Q: What does PBE give for a (100) slab of LuNi2Ge2 (space group I4/mmm) (6.0 Å film)?
A: The work function is 4.3 eV.

Task: estimate the AM05 result for a (100) slab of SrCu2O3 (space group Pmmn) (5.9 Å film).
Answer: work function 3.8 eV

Task: estimate the PBE result for the (101) surface of CoNiSi4 (space group P4/mmm) (12.3 Å film).
Answer: work function 5.0 eV

Q: What does r2SCAN give for a film with its surfaces parallel to the (10-10) planes of TaNb2N3 (about 7 Å thick ({11-20} on the underlying hexagonal axes))?
A: The work function is 4.3 eV.

Q: What does PBEsol give for the (100) surface of TiMoSi2 (space group Pmn21) (3.9 Å film)?
A: The work function is 4.5 eV.

Task: estimate the r2SCAN result for the (11-20) surface of In2Bi (space group P-6m2) (10.9 Å film).
Answer: work function 4.1 eV

Task: estimate the LDA result for a (110) slab of IrInBi (space group F-43m) (9.1 Å film).
Answer: work function 4.6 eV

Q: What does WC give for a (0001) slab of hcp Ag (space group P6_3/mmc) (7.1 Å film) (remark: doubtful: the k-mesh, or the interpolation on it, may be too coarse)?
A: The work function is 4.6 eV.
Experimentally, Ag (Fm-3m) has a work function of 4.26 eV (flagged relatively uncertain, photoemission).

Task: estimate the PBEsol result for the (001) surface of PtPdTe4 (space group P21/c) (9.9 Å film).
Answer: work function 4.5 eV

Task: estimate the vdW-DF-cx result for a (0001) slab of LaAu3 (space group P6_3/mmc) (9.4 Å film).
Answer: work function 3.7 eV

Q: What does PBEsol give for a film with its surfaces parallel to the (110) planes of MgZnO2 (about 8 Å thick ({100} on the underlying cubic axes), with Hg for the outermost Zn)?
A: The work function is 3.5 eV.

Q: What does PBE give for a (110) slab of MoPt2-type VNi2 (10.3 Å film)?
A: The work function is 4.9 eV.

Q: What does r2SCAN+rVV10 give for a (110) slab of LaPtGe (space group I4_1md) (6.1 Å film)?
A: The work function is 3.6 eV.

Q: What does PBEsol give for a (10-10) slab of Ti2CO (space group R-3m) (5.2 Å film)?
A: The work function is 4.1 eV.

Task: estimate the PBE result for a film with its surfaces parallel to the (001) planes of Ta2VC3 (about 14 Å thick ({110} on the underlying cubic axes), with Hf for the outermost Ta).
Answer: work function 3.3 eV

Task: estimate the PBEsol result for the (100) surface of CoCu (space group C2/m) (10.1 Å film).
Answer: work function 5.0 eV